Compound; Space group; Case; Method; Result
barium titanium ruthenium oxide Ba2TiRuO6; I4/mmm; -; DFT-PBEsol; "near-Fermi-level density of states (DOS, window half-width ≈ 0.4 eV) 0.307 states/eV per atom; spin polarization P close to the Fermi level -39.47 %; highest spin magnetic moment among all atomic sites 1.140 μB"
iridium indium oxide IrIn8O8; I4/mmm; lead dopant on an indium site (Pb(In)) (site 2 of 2), sublattice concentration 1/16; DFT-r2SCAN; "near-Fermi-level density of states (DOS, window half-width ≈ 0.4 eV) 0.239 states/eV per atom; spin polarization P close to the Fermi level -12.17 %; M_tot per cell 0.938 μB; highest spin magnetic moment among all atomic sites 0.036 μB"
NiAs-type AuSn; -; gallium dopant on a gold site (Ga(Au)), dopant: Ga, 12.5%; HISS; near-Fermi-level density of states (DOS, window half-width ≈ 0.4 eV) 0.318 states/eV per atom
A15 V3Pd; -; molybdenum dopant on a vanadium site (Mo(V)), sublattice concentration 1/24; rMS-RPBEl; near-Fermi-level density of states (DOS, window half-width ≈ 0.4 eV) 1.275 states/eV per atom